Formula & System & Functional & Remark & Result \\
\hline
the second transition state in the aqueous oxidation of the Si-Si bond of Si(OH)F-Si on an edge of a ten-atom cage cut from silicon and capped with H, as on a (100) face (a cluster model of silicon) by H2O2 with HCl & 3 further explicit waters, etchant at 1 mol/L, its parts already together, multistep oxidation; at this point: Si-O forms, Si-Si breaks, O-O breaks and 2 H transfers & ωB97M-V/SMD//B3LYP-D4 & - & Si-Si Wiberg bond order (bond to the leaving group) 0.69; intrinsic atomic orbital charge on the central Si 1.26 e; intrinsic atomic orbital charge on the leaving Si -0.02 e \\
AlN, layered hexagonal, buckling suppressed by constraint, cation-site dopants Zn (8.33%) and Hf (8.33%) & film constrained in plane to the (0001) net of the wurtzite phase, equibiaxial strain +3%, alloy modeled by one Al$_{40}$Zn$_{4}$Hf$_{4}$N$_{48}$ SQS & PBEsol & not checked against measurements & lattice constant a 3.264 Å; lattice constant c 4.366 Å \\
O interstitial in amorphous In-Ga-Zn-O (In:Ga:Zn = 5:1:3) & site hosting a peroxo group at defect charge 0, one O neighboring Zn at 2.03 Å and In at 2.18 and 2.65 Å, its partner In at 2.10 and 2.16 Å, Fermi level at the bottom of the conduction band, with respect to 1/2 O$_{2}$ & DD-PBE0 & a learned potential made the glass; not checked against measurements, and a related check on crystals missed; a single hole may be bound too weakly; one site in one model & formation energy (charge -1) 0.28 eV \\
anosovite-type tritantalum pentanitride & iridium incorporated on the tantalum sublattice (Ir$_{\mathrm{Ta}}$), Wyckoff position 8f, coordinated by 6 N at 2.09 Å on average & HSE06 & - & distance from the Ir atom to its nearest neighbour, N (charge +3) 1.96 Å; displacement of the Ir atom from the lattice site (charge +3) 0.10 Å; distance from the Ir atom to its nearest neighbour, N (charge +2) 1.97 Å; displacement of the Ir atom from the lattice site (charge +2) 0.26 Å; distance from the Ir atom to its nearest neighbour, N (charge 0) 1.84 Å; displacement of the Ir atom from the lattice site (charge 0) 0.16 Å \\